DFT results

| crystal | theory | energy from the start [eV] |
|---|---|---|
| Si: the Si(001) surface with 1 Ge, 1 O, 1 Si and 3 H added, structure 4da60a | r2SCAN | -4.67 |
| HfO2: polar orthorhombic HfO2 with 1 Si added, and 1 Hf and 2 O removed, in charge state +2, structure cfdceb | PBEsol | -0.85 |